Simulation summary

At the HSE06 hybrid DFT level, a substitutional Rh impurity at the Al site (Rh_Al) in double perovskite NbAlSr2O6 (1/4 substitution) shows a substitution energy E_sub of 5.66 eV.

According to r2SCAN meta-GGA, Ga substituting for Al in CaCu2AlS4 (I-42m) (1 in 4) has a substitution energy E_sub of 1.05 eV.

At the r2SCAN+rVV10 level, a substitutional Au impurity at the Pb site (Au_Pb) in ZrPbO3 (Imma) (1/8 substitution) shows a substitution energy E_sub of 4.60 eV.

According to MACE-MPA-0 (machine-learned potential), Zn substituting for Co in B2 CoAl (Pm-3m) (1 in 16) has a substitution energy E_sub of 1.56 eV.